According to HSE, trigonal Ga2Al4N5P (space group P3m1) (+2.25% biaxial strain in (11-20), no Poisson relaxation) has a DOS within ~0.4 eV of E_F of 0.033 states/eV per atom, a ΔE vs. the undeformed cell of 14.92 meV/atom and an average in-plane stress (tensile positive) of 8.556 GPa.
At the r²SCAN+rVV10 level, tetragonal V2CrMo2 (space group I4mm) shows a DOS within ~0.4 eV of E_F of 0.665 states/eV per atom and an energy relative to the composition-weighted average of V2Cr3 and V2Mo3 in their I4/mmm forms of 27.20 meV/atom.
At the r²SCAN-L level, Ga6N2P3As (space group P3m1) (+1% biaxial strain in the (0001) plane) shows a DOS within ~0.4 eV of E_F of 0.054 states/eV per atom, a ΔE vs. the undeformed cell of 5.373 meV/atom and an average in-plane stress (tensile positive) of 2.006 GPa.
At the GGA-PBEsol level, rhombohedral Sr3CaRh6Mg2 (space group R3m) (remark: doubtful: the average over energy may be far from the value at the Fermi level itself, and can even change the other way) shows a DOS within ~0.4 eV of E_F of 0.943 states/eV per atom.
According to OFR2, tetragonal Ta4Pt (space group I4/m) has a DOS within ~0.4 eV of E_F of 0.751 states/eV per atom.
According to DFT-LDA, SrCoIn2 (space group Cmcm) has a DOS within ~0.4 eV of E_F of 0.877 states/eV per atom.
At the vdW-DF3-opt1 level, rhombohedral Ni3AgAu2In6 (space group R-3) (+4.5% equibiaxial strain in (0001)) shows a DOS within ~0.4 eV of E_F of 0.490 states/eV per atom.
According to rVV10, monoclinic SrTaP2O8 (space group C2/m) has a DOS within ~0.4 eV of E_F of 0.415 states/eV per atom.
At the rVV10 level, orthorhombic WTiMo2Te8 (space group Pmm2) (at 1 GPa) shows a DOS within ~0.4 eV of E_F of 0.481 states/eV per atom.
According to AM05, Co2PdNi3As3 (space group Amm2) has a DOS within ~0.4 eV of E_F of 0.476 states/eV per atom.
At the MS-B86bl level, PdAl (space group R-3m) shows a DOS within ~0.4 eV of E_F of 0.316 states/eV per atom.
According to GGA-PBEsol, rhombohedral Mn3Fe5 (space group R32) (remark: doubtful: the cell isn't fully relaxed) has a DOS within ~0.4 eV of E_F of 1.606 states/eV per atom, a DOS spin polarization near E_F of 5.22 %, a polycrystalline shear modulus in the Voigt-Reuss-Hill approximation of 93.97 GPa, a VRH-averaged elastic modulus E of 249.4 GPa, a highest zone-center phonon frequency of the computed cell of 351.1 cm^-1 and a maximum local spin moment of 1.496 Bohr magnetons.
At the GGA-PBEsol level, tetragonal Ti8Mo2CoNi (space group I4/mmm) shows a DOS within ~0.4 eV of E_F of 1.370 states/eV per atom.
According to optB86b-vdW, FeMn4 (space group I4/m) (at 8 GPa) has a DOS within ~0.4 eV of E_F of 1.287 states/eV per atom and a maximum local spin moment of 1.057 Bohr magnetons.
According to DFT-LDA, SnSiP2 (space group Cm) has a DOS within ~0.4 eV of E_F of 0.083 states/eV per atom.
At the GGA-PBEsol level, orthorhombic Ta2NbCN2 (space group Ama2) shows a DOS within ~0.4 eV of E_F of 0.246 states/eV per atom, a polycrystalline shear modulus in the Voigt-Reuss-Hill approximation of 172.3 GPa, a VRH-averaged elastic modulus E of 434.6 GPa, an isotropic Poisson ratio (VRH) of 0.262, a v_L (polycrystal) of 6.686 km/s and a polycrystalline shear wave velocity of 3.799 km/s.
According to r²SCAN, monoclinic Cu4Ag (space group C2/m) has a DOS within ~0.4 eV of E_F of 0.287 states/eV per atom and a highest zone-center phonon frequency of the computed cell of 243.9 cm^-1.
At the r²SCAN+SOC level, tetragonal TaNbWMo (space group I4/mmm) shows a DOS within ~0.4 eV of E_F of 0.716 states/eV per atom and an energy relative to the composition-weighted average of Ta2WMo and Nb2WMo in their P4/mmm forms of -0.089 meV/atom.
According to BEEF-vdW, monoclinic Ta5Ag (space group P2/m) has a DOS within ~0.4 eV of E_F of 1.053 states/eV per atom.
According to r²SCAN, tetragonal Sc3Ir2Tl (space group P4/mmm) has a DOS within ~0.4 eV of E_F of 0.425 states/eV per atom and a highest zone-center phonon frequency of the computed cell of 319.6 cm^-1.
According to SG4, rhombohedral ordered Sn0.4375Si0.5625 (space group R3m) has a DOS within ~0.4 eV of E_F of 0.163 states/eV per atom.
According to vdW-DF-cx, SrCaY2Au4Zn4 (space group C2/m) (-2.4% biaxial strain in the (001) plane) (remark: doubtful: the average over energy may be far from the value at the Fermi level itself, and can even change the other way) has a DOS within ~0.4 eV of E_F of 0.604 states/eV per atom.
At the HSEsol level, V4CuRe3As4 (space group I4mm) shows a DOS within ~0.4 eV of E_F of 0.335 states/eV per atom.
According to HSE, monoclinic La2AlGe (space group C2) has a DOS within ~0.4 eV of E_F of 0.674 states/eV per atom and a highest zone-center phonon frequency of the computed cell of 274.4 cm^-1.